Relaxed structures from a DFT study of these cases:
- an O vacancy with added H near the interface of monoclinic HfO2(001) on amorphous SiO2
- an O vacancy near the interface of monoclinic HfO2(001) on amorphous SiO2

They can include metastable forms and reference structures, such as a clean host or a free molecule. Learned potentials proposed many of the starting structures, and made any amorphous part.

A periodic cell (HHf50O177Si39, charge +1), relaxed in r2SCAN:
267
Lattice="11.4649 0 0 0.1224 11.5557 0 0 0 26.6217" pbc="T T T"
O 10.508 1.834 0.124
O 0.534 4.073 0.069
O 2.921 8.623 0.118
O 7.971 8.824 0.109
O 3.476 11.323 0.089
O 1.185 6.728 0.227
O 6.231 4.142 0.313
O 2.83 2.301 0.514
O 9.666 5.322 0.501
O 0.632 9.316 0.53
O 7.494 0.272 0.614
Hf 5.729 11.408 0.662
O 5.488 7.017 0.784
Hf 3.579 6.775 1.009
Hf 10.039 9.015 0.985
Hf 0.817 2.238 1.22
Hf 7.827 4.491 1.262
Hf 9.165 0.781 1.412
Hf 4.783 3.179 1.354
Hf 0.164 5.581 1.581
Hf 2.46 10.106 1.554
Hf 6.871 7.993 1.676
O 1.238 0.319 1.78
O 3.692 4.881 1.78
O 8.379 2.694 1.852
O 5.922 9.748 1.905
O 10.68 7.357 2.02
O 5.532 1.459 2.354
O 10.184 10.698 2.425
O 0.967 3.784 2.547
O 7.801 6.18 2.468
O 3.352 8.379 2.59
O 10.866 1.757 2.744
O 8.666 8.682 2.745
O 6.366 4.029 2.846
O 1.756 6.283 2.798
O 3.913 10.98 2.789
O 3.605 2.851 3.232
O 10.351 5.109 3.223
O 8.176 0.554 3.291
O 1.295 9.745 3.276
O 5.949 7.596 3.508
Hf 0.269 0.013 3.651
Hf 7.214 2.306 3.7
Hf 2.697 4.621 3.68
Hf 9.554 6.983 3.723
Hf 4.914 9.371 3.75
Hf 4.048 1.067 4.026
Hf 10.918 3.361 4.149
Hf 1.837 7.946 4.119
Hf 8.737 10.317 4.114
Hf 6.39 5.704 4.169
O 2.007 0.805 4.4
O 4.389 5.408 4.478
O 6.734 10.033 4.502
O 8.925 2.998 4.575
O 11.294 7.556 4.586
O 5.937 1.331 5.062
O 1.369 3.648 5.093
O 8.284 5.942 5.118
O 10.616 10.56 5.07
O 3.718 8.26 5.157
O 11.207 1.474 5.323
O 6.681 3.801 5.418
O 2.129 6.099 5.399
O 9.028 8.411 5.41
O 4.458 10.739 5.365
O 3.675 2.069 5.917
O 10.566 4.436 5.942
O 1.443 9.003 5.908
O 8.356 11.369 5.95
O 6.025 6.633 6.053
Hf 1.665 1.763 6.242
Hf 10.938 8.667 6.346
Hf 6.365 10.985 6.32
Hf 8.562 4.075 6.369
Hf 4 6.388 6.356
Hf 9.989 0.436 6.739
Hf 5.402 2.764 6.729
Hf 3.197 9.662 6.724
Hf 0.843 5.105 6.751
Hf 7.757 7.381 6.789
O 2.233 11.467 7.014
O 4.453 4.556 7.121
O 6.823 9.182 7.157
O 9.161 2.314 7.307
O 11.431 6.917 7.276
O 6.346 1.076 7.726
O 1.722 3.397 7.686
O 8.63 5.697 7.744
O 10.977 10.309 7.66
O 4.084 7.987 7.755
O 0.194 1.329 7.876
O 7.113 3.633 8.022
O 2.513 5.948 8.017
O 4.871 10.56 7.973
O 9.429 8.215 8.106
O 2.076 9.313 8.482
O 8.915 0.084 8.592
O 4.391 2.467 8.573
O 11.188 4.742 8.585
O 6.73 7.096 8.674
Hf 1.227 11.141 8.808
Hf 3.446 4.268 8.948
Hf 7.985 1.877 8.968
Hf 5.71 8.852 8.982
Hf 10.376 6.586 9.087
Hf 4.819 0.636 9.335
Hf 0.303 2.934 9.268
Hf 7.195 5.271 9.381
Hf 2.568 7.569 9.438
Hf 9.383 9.794 9.451
O 2.852 0.304 9.633
O 5.212 4.965 9.809
O 7.409 9.551 9.848
O 0.577 7.189 10.045
O 2.093 3.242 10.23
O 0.659 1.083 10.294
O 9.721 2.108 10.289
O 9.07 5.474 10.319
O 11.292 10.285 10.254
O 6.709 0.894 10.363
O 4.48 7.771 10.351
O 7.454 3.405 10.579
O 2.95 5.623 10.581
O 5.141 10.266 10.641
O 9.785 8.1 10.907
O 2.169 8.886 11.017
O 4.464 1.647 11.139
O 11.31 3.941 11.13
O 8.963 10.963 11.232
Hf 10.572 0.342 11.369
Hf 2.401 1.325 11.47
Hf 9.324 3.852 11.528
O 6.859 6.268 11.48
Hf 4.848 6.021 11.571
Hf 7.015 10.516 11.722
Hf 6.272 2.25 11.902
Hf 0.345 8.414 11.906
Hf 1.604 4.638 11.956
Hf 3.769 9.553 12.034
O 2.754 11.183 12.291
O 1.576 6.723 12.44
O 5.286 4.04 12.478
Hf 8.464 7.189 12.464
O 7.49 8.882 12.581
O 2.708 3.021 12.741
O 0.497 1.229 12.766
O 4.117 7.648 12.928
O 11.258 10.409 12.874
O 8.268 2.75 12.97
O 9.403 5.159 13.036
O 7.21 0.606 13.059
O 3.419 5.333 13.216
O 5.208 10.725 13.224
O 10.635 7.243 13.315
Si 4.075 3.521 13.508
Si 2.79 6.874 13.54
O 1.823 8.889 13.539
O 4.987 1.944 13.612
O 0.471 4.771 13.576
O 9.817 0.777 13.841
Si 11.381 0.153 13.857
Si 8.338 1.433 13.93
Si 10.677 5.687 13.954
Si 4.795 0.403 14.254
O 8.021 6.93 14.4
O 3.259 0.43 14.744
O 3.885 3.673 15.071
O 2.422 7.11 15.113
Si 1.72 8.606 15.141
O 0.725 0.048 15.228
H 10.052 10.427 15.168
O 7.905 1.691 15.456
O 10.501 5.439 15.54
O 5.701 0.355 15.586
O 0.231 8.606 15.738
Si 2.369 11.328 15.798
O 2.589 9.73 15.914
Si 8.039 7.286 15.961
Si 10.363 9.428 16.183
O 9.072 8.5 16.253
Si 6.59 1.434 16.409
O 6.577 7.713 16.466
O 5.81 2.833 16.65
Si 4.412 3.66 16.583
O 4.573 5.213 16.958
O 8.534 6.104 16.98
Si 10.059 5.586 17.099
O 2.476 0.415 17.227
O 3.261 2.963 17.467
O 4.31 7.81 17.619
O 10.595 10.175 17.59
O 6.983 0.79 17.826
O 11.12 6.635 17.765
Si 5.854 8.326 17.765
O 6.176 9.905 17.8
O 2.275 6.103 17.964
Si 3.873 6.274 17.965
O 10.095 4.298 18.116
Si 2.763 1.64 18.236
Si 6.954 10.991 18.725
Si 0.91 6.393 18.775
O 1.358 1.923 18.943
Si 10.085 10.54 19.083
O 3.936 1.214 19.238
O 6.379 7.76 19.2
O 8.463 10.571 19.152
O 4.517 5.901 19.405
O 10.649 0.392 19.471
O 1.161 7.714 19.644
Si 10.608 4.275 19.689
O 0.521 5.134 19.716
Si 0.245 1.476 20.026
O 6.009 11.206 20.026
Si 5.845 6.523 20.09
O 10.65 9.42 20.105
O 7.058 5.474 20.232
O 10.85 2.807 20.295
Si 4.737 0.677 20.529
O 1.76 10.095 20.494
Si 0.649 8.904 20.576
O 9.544 4.953 20.694
O 5.569 1.883 21.194
O 1.05 0.93 21.336
Si 8.106 5.038 21.389
O 3.605 0.029 21.518
O 5.36 6.927 21.587
Si 2.146 11.205 21.627
O 7.586 3.589 21.966
O 5.081 4.281 22.005
O 0.553 8.421 22.119
Si 6.076 3.02 22.206
Si 4.96 5.769 22.643
O 8.161 6.181 22.564
O 1.754 10.55 23.077
O 3.485 5.898 23.222
Si 0.775 9.285 23.462
O 5.958 2.357 23.696
O 5.972 5.846 23.905
Si 7.385 6.598 23.939
O 10.814 9.777 24.016
O 7.136 8.165 24.235
O 10.155 0.676 24.342
O 11.18 2.991 24.436
O 1.76 4.529 24.406
O 8.31 10.403 24.514
O 3.509 1.414 24.572
Si 3.232 5.121 24.625
O 1.381 8.353 24.628
Si 4.82 2.379 24.828
O 10.803 5.543 24.754
Si 9.836 10.748 24.828
O 4.223 3.867 24.929
Si 0.346 4.337 25.074
Si 11.092 1.61 25.219
O 8.22 6.022 25.206
Si 7.302 9.392 25.289
O 1.138 1.099 25.696
Si 9.73 6.232 25.743
O 5.972 10.178 25.724
O 3.441 6.125 25.815
Si 2.777 1.093 25.979
O 10.175 7.74 26.014
Si 1.418 8.204 26.224
O 5.272 1.806 26.303
O 9.999 10.766 26.451

A periodic cell (HHf50O177Si39, charge -1), relaxed in r2SCAN:
267
Lattice="11.4649 0 0 0.1224 11.5557 0 0 0 26.6217" pbc="T T T"
O 10.499 1.84 0.126
O 0.524 4.086 0.075
O 2.891 8.646 0.127
O 7.941 8.83 0.113
O 3.461 11.331 0.097
O 1.165 6.74 0.219
O 6.193 4.169 0.304
O 2.796 2.307 0.524
O 9.642 5.326 0.509
O 0.599 9.324 0.543
O 7.471 0.258 0.632
Hf 5.697 11.416 0.7
O 5.448 7.019 0.806
Hf 3.536 6.786 1.021
Hf 10.005 9.027 1
Hf 0.793 2.242 1.241
Hf 7.789 4.5 1.26
Hf 9.139 0.792 1.428
Hf 4.761 3.202 1.389
Hf 0.142 5.593 1.599
Hf 2.43 10.115 1.579
Hf 6.834 7.999 1.696
O 1.21 0.326 1.787
O 8.336 2.696 1.82
O 3.635 4.886 1.76
O 5.876 9.747 1.9
O 10.644 7.364 2.009
O 5.5 1.456 2.358
O 10.155 10.7 2.424
O 7.767 6.182 2.467
O 0.939 3.786 2.556
O 3.317 8.378 2.596
O 8.632 8.688 2.739
O 10.835 1.759 2.752
O 6.321 4.033 2.826
O 1.723 6.294 2.799
O 3.885 10.987 2.792
O 10.344 5.129 3.232
O 8.164 0.573 3.303
O 3.592 2.872 3.255
O 1.275 9.759 3.297
O 5.928 7.612 3.523
Hf 0.236 0.022 3.682
Hf 7.172 2.316 3.705
Hf 2.652 4.633 3.709
Hf 9.521 6.994 3.734
Hf 4.87 9.376 3.775
Hf 4.003 1.071 4.053
Hf 8.696 10.32 4.132
Hf 10.892 3.366 4.171
Hf 6.353 5.707 4.184
Hf 1.8 7.948 4.155
O 1.966 0.816 4.406
O 8.885 3.051 4.511
O 4.352 5.434 4.456
O 6.687 10.058 4.477
O 11.252 7.584 4.574
O 5.903 1.339 5.049
O 1.345 3.652 5.104
O 8.255 5.955 5.11
O 10.586 10.567 5.08
O 3.679 8.274 5.17
O 11.175 1.486 5.345
O 6.634 3.805 5.383
O 2.092 6.098 5.396
O 8.985 8.421 5.393
O 4.41 10.75 5.369
O 3.633 2.032 5.938
O 10.529 4.41 5.95
O 1.398 8.975 5.945
O 8.316 11.325 5.953
O 5.995 6.61 6.064
Hf 1.622 1.742 6.305
Hf 6.313 10.989 6.332
Hf 8.513 4.077 6.355
Hf 3.959 6.385 6.376
Hf 10.882 8.66 6.378
Hf 5.36 2.766 6.736
Hf 9.94 0.437 6.758
Hf 0.81 5.074 6.79
Hf 7.728 7.393 6.809
Hf 3.139 9.679 6.772
O 2.139 11.447 7.027
O 4.381 4.536 7.09
O 6.76 9.175 7.127
O 9.015 2.261 7.152
O 11.363 6.884 7.232
O 6.262 1.061 7.693
O 1.69 3.362 7.7
O 8.602 5.69 7.738
O 10.93 10.303 7.697
O 4.052 7.974 7.761
O 0.13 1.31 7.942
O 7.06 3.647 7.974
O 2.479 5.926 8.005
O 4.814 10.55 7.971
O 9.404 8.238 8.077
O 2.07 9.337 8.534
O 8.876 0.111 8.579
O 4.378 2.482 8.581
O 11.174 4.717 8.594
O 6.724 7.111 8.674
Hf 7.94 1.905 8.938
Hf 1.128 11.14 8.926
Hf 3.375 4.238 8.963
Hf 5.705 8.869 9
Hf 10.309 6.567 9.069
Hf 4.748 0.626 9.347
Hf 0.196 2.895 9.36
Hf 7.136 5.262 9.381
Hf 2.57 7.556 9.438
Hf 9.447 9.871 9.472
O 2.743 0.415 9.58
O 5.154 4.975 9.751
O 7.439 9.575 9.806
O 9.657 2.47 9.894
O 0.583 7.066 9.943
O 6.684 0.885 10.325
O 2.045 3.215 10.268
O 9.017 5.461 10.325
O 4.493 7.771 10.347
O 11.354 10.089 10.29
O 0.463 0.994 10.516
O 7.338 3.405 10.537
O 2.921 5.615 10.6
O 5.149 10.268 10.6
O 9.76 7.967 10.809
O 4.402 1.622 11.133
O 2.175 8.727 11.062
O 11.278 3.915 11.215
O 9.074 10.952 11.264
O 6.825 6.213 11.441
Hf 2.322 1.326 11.518
Hf 9.258 3.807 11.468
Hf 4.813 5.985 11.581
Hf 7.065 10.504 11.673
Hf 0.248 8.225 11.779
Hf 6.21 2.235 11.871
Hf 1.587 4.651 12.007
Hf 3.78 9.476 12.04
Hf 10.932 11.445 12.024
O 2.741 11.097 12.121
Hf 8.439 7.109 12.422
O 5.253 4.038 12.468
O 7.532 8.841 12.511
O 1.576 6.722 12.553
O 2.689 3.034 12.761
O 8.115 2.764 12.887
O 4.261 7.533 12.913
O 11.337 9.806 12.889
O 7.134 0.589 13.006
O 0.739 1.203 13.029
O 9.344 5.037 13.049
O 10.546 7.109 13.237
O 5.24 10.672 13.165
O 3.401 5.32 13.266
Si 4.039 3.571 13.513
O 9.75 0.791 13.574
O 4.97 1.931 13.599
O 0.454 4.732 13.617
Si 2.837 6.978 13.601
O 2.347 8.816 13.665
Si 8.312 1.426 13.805
Si 10.614 5.592 13.931
Si 4.848 0.362 14.188
O 7.957 6.853 14.359
Si 0.308 1.644 14.601
O 3.318 0.277 14.669
O 3.86 3.609 15.092
O 2.487 7.074 15.226
Si 1.88 8.626 15.224
H 10.26 10.676 15.172
O 7.935 1.68 15.363
O 5.749 0.328 15.535
O 0.915 0.362 15.531
O 10.428 5.4 15.528
O 0.312 8.647 15.587
Si 8.092 7.38 15.86
O 9.131 8.617 15.895
Si 2.514 11.38 15.901
Si 10.459 9.516 16.011
O 2.575 9.772 16.125
Si 6.639 1.422 16.324
O 6.649 7.824 16.42
O 5.86 2.823 16.602
Si 4.478 3.676 16.559
O 4.671 5.245 16.866
O 8.618 6.329 17.011
Si 10.079 5.649 17.081
O 3.007 0.454 17.25
O 3.362 3.079 17.559
O 4.387 7.803 17.626
O 10.604 10.006 17.556
O 11.243 6.62 17.692
Si 5.923 8.342 17.748
O 7.036 0.799 17.761
O 6.186 9.925 17.822
Si 3.972 6.255 17.922
O 2.38 6.077 18.003
O 10.03 4.388 18.137
Si 2.923 1.699 18.258
Si 0.983 6.366 18.747
Si 6.992 11.028 18.687
O 1.406 1.813 18.771
Si 10.117 10.481 19.01
O 8.495 10.576 19.12
O 6.471 7.739 19.169
O 4.655 5.831 19.337
O 10.705 0.336 19.359
O 3.976 1.452 19.44
Si 10.632 4.268 19.663
O 0.558 5.105 19.675
O 1.183 7.671 19.658
Si 0.303 1.428 19.884
O 6.041 11.27 19.983
Si 5.941 6.494 20.052
O 10.674 9.405 20.095
O 10.909 2.762 20.155
O 7.168 5.468 20.251
O 1.8 10.05 20.475
Si 4.796 0.706 20.598
Si 0.667 8.878 20.564
O 9.633 4.889 20.779
O 1.115 0.917 21.212
O 5.687 1.798 21.373
Si 8.182 5.038 21.439
O 5.394 6.891 21.536
O 3.773 11.529 21.519
Si 2.177 11.187 21.581
O 7.637 3.611 22.048
O 5.117 4.249 21.997
O 0.558 8.422 22.117
Si 6.137 3.024 22.296
Si 4.98 5.75 22.606
O 8.21 6.208 22.589
O 1.735 10.576 23.038
O 3.505 5.891 23.185
Si 0.761 9.312 23.449
O 6.004 2.438 23.812
O 5.988 5.843 23.87
Si 7.387 6.618 23.945
O 10.794 9.808 23.984
O 7.112 8.18 24.24
O 10.134 0.697 24.347
O 11.206 2.995 24.439
O 1.735 4.611 24.401
O 8.292 10.409 24.512
O 3.516 1.442 24.593
Si 3.221 5.172 24.619
O 1.36 8.399 24.634
O 10.762 5.535 24.76
Si 9.818 10.762 24.826
Si 4.81 2.425 24.884
O 4.181 3.901 24.946
Si 0.336 4.356 25.086
Si 11.089 1.615 25.226
O 8.192 6.037 25.226
Si 7.277 9.41 25.302
O 1.129 1.081 25.681
O 5.95 10.204 25.726
O 3.438 6.201 25.783
Si 9.707 6.242 25.759
Si 2.764 1.101 25.992
O 10.151 7.752 26.006
Si 1.391 8.225 26.231
O 5.244 1.835 26.35
O 9.983 10.77 26.443

A periodic cell (HHf50O177Si39, net moment 1 μB), relaxed in r2SCAN:
267
Lattice="11.4649 0 0 0.1224 11.5557 0 0 0 26.6217" pbc="T T T"
O 10.503 1.838 0.125
O 0.525 4.082 0.074
O 2.904 8.639 0.125
O 7.951 8.828 0.11
O 3.467 11.33 0.097
O 1.176 6.737 0.223
O 6.207 4.162 0.307
O 2.811 2.307 0.522
O 9.649 5.328 0.502
O 0.613 9.323 0.54
O 7.481 0.26 0.629
Hf 5.71 11.414 0.686
O 5.463 7.018 0.799
Hf 3.552 6.782 1.016
Hf 10.018 9.024 0.992
Hf 0.803 2.242 1.232
Hf 7.804 4.498 1.259
Hf 9.15 0.789 1.421
Hf 4.771 3.195 1.377
Hf 0.152 5.591 1.591
Hf 2.443 10.113 1.571
Hf 6.848 7.998 1.687
O 1.222 0.325 1.785
O 8.35 2.694 1.828
O 3.656 4.885 1.769
O 5.892 9.747 1.902
O 10.658 7.363 2.011
O 5.513 1.459 2.359
O 10.168 10.7 2.425
O 7.781 6.182 2.467
O 0.952 3.786 2.553
O 3.331 8.379 2.596
O 10.848 1.76 2.748
O 8.645 8.687 2.739
O 6.337 4.034 2.833
O 1.736 6.293 2.8
O 3.897 10.986 2.795
O 10.351 5.126 3.228
O 8.173 0.568 3.302
O 3.601 2.867 3.252
O 1.287 9.756 3.294
O 5.938 7.607 3.519
Hf 0.252 0.021 3.669
Hf 7.188 2.313 3.701
Hf 2.671 4.631 3.699
Hf 9.535 6.992 3.727
Hf 4.888 9.374 3.767
Hf 4.023 1.071 4.045
Hf 1.817 7.948 4.143
Hf 8.713 10.319 4.122
Hf 10.904 3.367 4.159
Hf 6.369 5.707 4.176
O 1.984 0.817 4.404
O 8.9 3.047 4.519
O 4.368 5.428 4.466
O 6.705 10.048 4.486
O 11.269 7.581 4.575
O 5.92 1.336 5.057
O 1.358 3.651 5.101
O 8.267 5.953 5.11
O 10.601 10.566 5.076
O 3.696 8.27 5.168
O 11.188 1.484 5.335
O 6.65 3.805 5.396
O 2.108 6.099 5.399
O 9.002 8.418 5.398
O 4.43 10.745 5.374
O 3.653 2.042 5.938
O 10.546 4.416 5.946
O 1.419 8.982 5.941
O 8.334 11.331 5.952
O 6.01 6.618 6.064
Hf 1.641 1.755 6.282
Hf 6.336 10.989 6.327
Hf 8.533 4.081 6.351
Hf 3.978 6.386 6.369
Hf 10.905 8.664 6.362
Hf 9.958 0.44 6.74
Hf 5.379 2.767 6.735
Hf 0.826 5.081 6.776
Hf 7.74 7.393 6.798
Hf 3.166 9.673 6.757
O 2.171 11.453 7.02
O 4.407 4.541 7.102
O 6.789 9.182 7.146
O 9.04 2.265 7.167
O 11.384 6.894 7.239
O 6.29 1.064 7.709
O 1.71 3.375 7.698
O 8.617 5.7 7.737
O 10.948 10.31 7.686
O 4.075 7.981 7.76
O 0.155 1.323 7.916
O 7.087 3.649 7.994
O 2.498 5.934 8.01
O 4.841 10.553 7.983
O 9.42 8.244 8.087
O 2.09 9.338 8.531
O 8.891 0.106 8.582
O 4.402 2.483 8.594
O 11.183 4.723 8.586
O 6.741 7.116 8.681
Hf 7.968 1.907 8.94
Hf 1.17 11.152 8.873
Hf 3.4 4.246 8.959
Hf 5.719 8.867 9.003
Hf 10.33 6.57 9.064
Hf 4.798 0.628 9.339
Hf 0.22 2.905 9.332
Hf 7.153 5.27 9.378
Hf 2.583 7.557 9.43
Hf 9.443 9.86 9.441
O 2.796 0.408 9.578
O 5.174 4.983 9.764
O 7.453 9.588 9.836
O 9.688 2.457 9.908
O 0.595 7.071 9.962
O 2.062 3.214 10.263
O 9.032 5.471 10.321
O 4.498 7.77 10.343
O 11.36 10.109 10.256
O 6.721 0.884 10.362
O 0.519 0.99 10.453
O 7.362 3.409 10.57
O 2.934 5.61 10.61
O 5.159 10.268 10.633
O 9.781 7.979 10.836
O 4.445 1.616 11.147
O 2.176 8.728 11.064
O 11.301 3.94 11.192
O 9.092 10.99 11.287
Hf 2.378 1.34 11.466
Hf 9.29 3.823 11.454
O 6.841 6.236 11.452
Hf 4.83 6 11.58
Hf 7.067 10.506 11.701
Hf 0.268 8.2 11.804
Hf 6.25 2.234 11.895
Hf 10.96 11.402 11.861
Hf 1.603 4.634 12.007
Hf 3.753 9.504 12.044
O 2.668 11.114 12.143
Hf 8.449 7.115 12.44
O 5.284 4.042 12.475
O 7.552 8.859 12.541
O 1.578 6.686 12.568
O 2.722 3.027 12.755
O 0.625 1.303 12.91
O 8.232 2.7 12.897
O 4.245 7.564 12.909
O 11.339 9.84 12.855
O 7.242 0.534 13.083
O 9.348 5.037 13.051
O 5.2 10.728 13.195
O 3.431 5.326 13.279
O 10.572 7.094 13.266
Si 4.06 3.591 13.521
O 5.013 1.949 13.614
O 0.448 4.671 13.627
Si 2.842 6.978 13.605
O 2.28 8.804 13.637
O 9.885 0.85 13.853
Si 8.337 1.426 13.898
Si 10.625 5.568 13.945
Si 4.79 0.407 14.222
Si 11.447 1.403 14.393
O 7.953 6.85 14.369
O 3.228 0.391 14.641
O 3.855 3.598 15.099
O 2.508 7.105 15.231
Si 1.84 8.63 15.207
H 10.171 10.529 15.151
O 0.746 0.402 15.435
O 7.902 1.7 15.426
O 10.434 5.354 15.539
O 5.665 0.376 15.586
O 0.282 8.59 15.602
Si 2.387 11.463 15.832
Si 8.051 7.305 15.898
O 9.117 8.512 16.036
O 2.472 9.861 16.043
Si 10.424 9.433 16.06
Si 6.583 1.45 16.378
O 6.611 7.772 16.439
O 5.839 2.866 16.643
Si 4.449 3.711 16.577
O 4.621 5.286 16.855
O 8.55 6.191 16.996
Si 10.045 5.589 17.092
O 2.788 0.545 17.195
O 3.337 3.117 17.582
O 4.343 7.841 17.623
O 10.62 10.033 17.555
O 11.167 6.6 17.714
O 6.995 0.812 17.797
Si 5.893 8.346 17.753
O 6.193 9.925 17.8
Si 3.919 6.291 17.918
O 2.325 6.105 17.979
O 10.039 4.317 18.132
Si 2.863 1.74 18.265
Si 6.98 11.018 18.699
Si 0.934 6.364 18.75
O 1.383 1.91 18.854
Si 10.118 10.499 19.015
O 8.495 10.587 19.103
O 6.427 7.755 19.178
O 10.707 0.358 19.349
O 4.6 5.862 19.331
O 3.969 1.356 19.353
Si 10.611 4.254 19.678
O 0.538 5.091 19.675
O 1.137 7.673 19.651
Si 0.277 1.448 19.937
O 6.033 11.234 20
Si 5.894 6.505 20.054
O 10.662 9.427 20.103
O 10.861 2.763 20.229
O 7.118 5.472 20.234
O 1.79 10.046 20.478
Si 4.778 0.689 20.571
Si 0.65 8.881 20.57
O 9.593 4.92 20.742
O 1.085 0.902 21.247
O 5.646 1.827 21.304
Si 8.144 5.045 21.414
O 5.362 6.899 21.541
O 3.755 11.543 21.511
Si 2.166 11.178 21.591
O 7.613 3.61 22.013
O 5.096 4.258 21.995
O 0.546 8.417 22.119
Si 6.112 3.023 22.26
Si 4.965 5.755 22.613
O 8.185 6.209 22.568
O 1.742 10.558 23.048
O 3.493 5.891 23.198
Si 0.764 9.298 23.455
O 5.988 2.408 23.767
O 5.98 5.847 23.872
Si 7.383 6.616 23.935
O 10.801 9.797 23.997
O 7.115 8.178 24.235
O 10.144 0.69 24.344
O 11.193 2.995 24.438
O 1.747 4.575 24.407
O 8.298 10.408 24.513
O 3.515 1.433 24.587
Si 3.226 5.152 24.622
O 1.368 8.381 24.632
O 10.78 5.542 24.756
Si 9.824 10.758 24.827
Si 4.816 2.408 24.864
O 4.201 3.89 24.94
Si 0.339 4.349 25.082
Si 11.09 1.615 25.224
O 8.204 6.035 25.207
Si 7.285 9.405 25.296
O 1.134 1.092 25.688
Si 9.715 6.241 25.749
O 5.958 10.197 25.725
O 3.441 6.174 25.794
Si 2.771 1.1 25.989
O 10.16 7.75 26.007
Si 1.403 8.219 26.229
O 5.257 1.825 26.334
O 9.99 10.77 26.446
